First-principles data

| Crystal | Case | Functional | Remark | Thermochemical threshold energy at 0 K [eV] |
|---|---|---|---|---|
| gas-phase ion-pair formation e⁻ + BMe2(NSi2H6) → BMe2⁺ + NSi2H6⁻ + e⁻ | - | B2GP-PLYP-D3(BJ)//ωB97X-D3(BJ) | not checked against measurements | 8.82 |
| the gas-phase dissociative ionization e⁻ + tBu-dad → (CH3)3CNCH⁺ + (CH3)3CNCH + 2 e⁻ | parent molecule: 1,4-di-tert-butyl-1,4-diazabutadiene | r2SCAN-D4//ωB97X-D3(BJ) | - | 9.67 |
| the gas-phase dissociative electron attachment e⁻ + Al(NMe3) → Al⁻ + NMe3 | - | PBE0-D3(BJ)//ωB97X-D3(BJ) | not checked against measurements | 0.21 |
| gas-phase dissociative electron attachment e⁻ + SnEt → Sn⁻ + C2H5 | - | ωB97M-V//ωB97X-D3(BJ) | not checked against measurements | 0.93 |